Simulation summary

crystal & symmetry & system & method & result \\
\hline
hexagonal ordered MnSe₀.₅Te₀.₅ & P6̄m2 & -1.2% biaxial strain in the (0001) plane & GGA-PBE & cell length a 3.874 Å; cell parameter along the c axis 6.397 Å; crystal density 6.321 g/cm³; average nearest-neighbor distance ⟨dNN⟩ 2.717 Å; smallest first-neighbour distance of tellurium 2.819 Å; longest Te–X distance (X = first-shell neighbor) 2.819 Å \\
Pb3SnTi2O9 & Cmmm & at 1.5 GPa & r²SCAN & cell length a 5.626 Å; b lattice parameter 16.86 Å; cell parameter along the c axis 3.986 Å; crystal density 8.605 g/cm³; average nearest-neighbor distance ⟨dNN⟩ 2.097 Å; smallest first-neighbour distance of tin 1.993 Å \\
rhombohedral InBN₂ & R32 & at 12 GPa & rev-vdW-DF2 & cell length a 5.064 Å; cell parameter along the c axis 17.96 Å; crystal density 5.759 g/cm³; average nearest-neighbor distance ⟨dNN⟩ 1.610 Å \\
Pb2HfNbO6 & P4/mmm & +0.75% biaxial strain in the (001) plane & GGA-PBEsol & cell length a 4.102 Å; cell parameter along the c axis 8.118 Å; crystal density 9.505 g/cm³; average nearest-neighbor distance ⟨dNN⟩ 2.199 Å; smallest first-neighbour distance of hafnium 2.051 Å; longest Hf–X distance (X = first-shell neighbor) 2.065 Å \\